Calculated properties

compound  space group  case  theory  remark  result
amorphous In-Ga-Zn-O (In:Ga:Zn = 3:1:2)  -  O atom (bonded to 1 In, 1 Ga and 2 Zn; 2.65 Å from the defect) at an O vacancy (charge +2; the missing O was bonded to 3 In; nearest metals In at 2.5 Å, In at 2.6 Å, In at 3.0 Å, Zn at 3.2 Å and Zn at 3.4 Å)  r²SCAN  not checked against measurements; a learned potential made the glass; without the cell's charged background, about 0.2 eV higher per unit of positive charge; with the core hole its sign may differ  ΔE_B(O 1s, initial state) with respect to the pristine-film O average 0.66 eV; initial-state O 1s core-level binding energy shift relative to the same atom in the defect-free structure 0.00 eV
180-degree domain wall lying in (100) in ferroelectric Pca21 HfO2  -  no reversal of the tetragonal pattern, polar layers displaced by half a cell, a strained 0% and b strained -3% in the plane normal to the polar axis  HSE06 on r2SCAN+rVV10 geometries  not checked against measurements; no true barrier, as the top lies below an end in this method  areal energy barrier for the whole domain wall to move by one step, oxygen not leaving its cation tetrahedron -4.3 mJ/m²
SiO2/Si3N4 interface  -  N atom (bonded to 2 Si at 1.69 to 1.75 Å and 1 Al at 1.76 Å; bonded to the added Al; 3.0 Å into the amorphous Si3N4 from the interface) at a Si dangling bond (backed by three N) with Al in place of the Si (charge 0; 1.8 Å into the amorphous Si3N4 from the interface) in a stack  PBEsol ΔSCF on HSE06 geometries  atoms' shifts narrowly missed their lab check; one small model of the interface  N 1s CLS vs. mean BE inside defect-free a-Si3N4 -0.43 eV; N 1s core-level shift in the initial-state approximation, relative to the average for atoms inside the amorphous Si3N4 in the absence of the defect -0.50 eV; final-state shift ΔE_FS(N 1s) vs. the mean line inside a-Si3N4 without the defect 0.07 eV
θ-Al2O3  -  (H(i)–Hf(Al)) defect complex, charge +1, spin 1/2, on the Al site with 6 O at a mean 1.93 Å, about Cs symmetry, nucleus: O with 3 Al at 1.77 to 1.88 Å, 2.88 Å from the atom with the most spin  HSE  this charge is never the stable one  net p-electron spin within the atom's projector augmented-wave sphere 0.026 electrons
near-interface P_Si–H complex in SiO2/Si(001) model 3  -  7.7 Å on the silicon side of interface no. 1  HSE  one site in one model  total spin moment in charge state +1 1 μ_B; Hirshfeld spin population of the most spin-polarized atom, P, charge state +1 0.27 μ_B
near-surface O migration away from the bulk at stepped Ru(10-15)  -  O_sub → O_ads between lowest-energy sites, starting depth ≤ 2.15 Å, weakest-bound of 15 adatoms per cell (14.8 nm⁻²), the rest coadsorbed  BEEF-vdW on rescaled rev-vdW-DF2 geometries  not checked against measurements; the highest saddle may be that of a move along the surface  overall barrier height excluding zero-point energy 0.64 eV
aqueous cleavage of the Si-C bond of SiH-CH2 at a corner of the cage Si4(CH2)6, whose other corners bear H (a cluster model of SiC) by acid hydrolysis with H3O⁺  -  extra explicit H2O: 3, etchant: 1 mol/L, mechanism: dissociative  ωB97M-V/C-PCM//B3LYP-D4  this method missed its lab check; probably too high, as the hydronium must stay beside the bond  maximum Gibbs energy rise from the reactants or any minimum to a later transition state at 25 °C 174.9 kJ mol⁻¹; log10 of the Eyring rate constant per bond (s⁻¹) at 25 °C and 1 M etchant -17.8
GaMe3 adsorbed on Pt(111), with a quarter layer of O in fcc hollows (2×2)  -  molecular adsorption, coverage 0.94 nm⁻²  vdW-DF2  not checked against measurements; at best metastable, as a reacted form is lower in r2SCAN+rVV10  adsorption energy, negative when adsorption is favourable -0.74 eV
cleavage of the Zr-O bond in ZrF3-OSi(OH)3 (a model cluster for Zr silicate) by aqueous H3PO4  -  3 extra explicit H2O, [etchant] = 1 M, incoming ligand coordinates to the metal first  ωB97M-V/C-PCM//B3LYP-D4  this method missed its lab check; the change with temperature is unreliable; the metal has fewer neighbors than in many solids, so may react far more easily than its film; the metal may hold too few waters; ωB97M-V's barriers on metals are below measured ones; forms with a further bridge, which can be much lower, were left out  log10 of the Eyring rate constant per bond (s⁻¹) at 80 °C and 1 M etchant 7.8; log10 of the Eyring rate constant per bond (s⁻¹) at 160 °C and 1 M etchant 8.8
ZrC  Fm-3m, #225  vacancy-mediated migration of In, occupying the C lattice site, associated with a missing C atom  optB86b-vdW on r2SCAN geometries  not checked against measurements  E_b(solute–vacancy), with E_b > 0 for attraction 0.10 eV
amorphous In-Ga-Zn oxide (In:Ga:Zn = 1:1:2)  -  O atom (bonded to 2 In and 1 Zn; 2.81 Å from the defect) at an O vacancy holding two H (charge 0; as two H on metals; the missing O was bonded to 1 Ga and 2 Zn; nearest metals Ga at 1.9 Å, Zn at 1.9 Å, Zn at 2.1 Å, Zn at 3.1 Å and Ga at 3.3 Å)  r²SCAN  such values missed their lab check; a learned potential made the glass  C_Q(¹⁷O) 5.22 MHz; η (EFG) 0.64
bare (0001) face of beta-Si3N4  -  N atom (bonded to 2 C and Zr) of intact adsorbed Zr(NMe2)4, adsorbed at a surface density of 0.67 × 10¹⁴ per cm²  r2SCAN+rVV10  the surface is metastable, as it has a lower form; partly dissociated, with a bond stretched by over 18%  nitrogen–carbon bond length 1.45 angstrom; nitrogen–zirconium bond length 2.13 angstrom; height z (z = 0 at the top heavy atom of the adsorbate-free surface) 3.2 angstrom
thermal atomic layer deposition of Rh on Rh(211) using (MeCp)Rh(chd) followed by O2  -  doses: 10 Pa for 2 s then 100 Pa for 10 s, with 5 s purges, chd: 1,3-cyclohexadiene  a mean-field microkinetic model on optB88-vdW//rev-vdW-DF2 (worse than guessing on published processes)  this model missed its lab check; every site acts as a step edge in the model; the precursor already loosens a ligand as it lands; the model has no sink for the precursor's carbon, so any that stays limits growth; crowding rests on a rough rule; saturation is unsure, as dense layers rebuild the surface; no growth of Rh, with solid RhO2 favoured; that may be false, as this functional puts deposition too far uphill; a gap in growth may be false, as a full layer can jam in the model  net Rh deposition per ALD cycle at 200 °C 0.00 atoms/nm²
defective SrZrO3 in the perovskite structure with 1 O vacancy and 2 Sr-site Na per 8 f.u.  -  stress-free Pm cell, most stable ordering found, pseudocubic frame with a ≤ b ≤ c, single-domain state at 0 K, strain held fixed  GGA-PBEsol  not checked against measurements; the cell is polar, so this may be a frozen ferroelectric's response  dielectric constant along c between fields of ±1 MV/cm 37.7; P_ind along c (E = 1 MV/cm) 3.25 μC/cm2; c-axis energy storage density (ESD) at 1 MV/cm 1.62 J/cm³
amorphous GeSe  -  reaction Ge-Se + CH3OH → Ge-OCH3 + H-Se of one molecule with one Ge-Se bond, at one 2.42 Å bond picked as typical, with the attacked Ge bonded to 3 Se and 1 Ge, and the leaving Se to 2 Ge at an angle of 93° to the bond, in the product  r2SCAN+rVV10  a learned potential made the glass; other bonds change too  Bader atomic charge Q of the attacked germanium centre 0.97 e; Bader charge q(Se) of the leaving atom -0.18 e; AIM charge on the oxygen atom from the reactant molecule -1.21 e; q_Bader(transferred H) -0.06 e
Si on Ga's site with added H near the interface of Si3N4 on the polar faces of GaN  -  Ga-face GaN(0001)/Si3N4, interface no. 1, 3.3 Å on the GaN side  HSE  one site in one model; the passivant doesn't stay bonded at the defect; its depth differs with its charge; this method missed its lab check  E(+2/+1) − E_V, with E_V of GaN 2.51 eV; E(+1/0) − E_V, with E_V of GaN 2.79 eV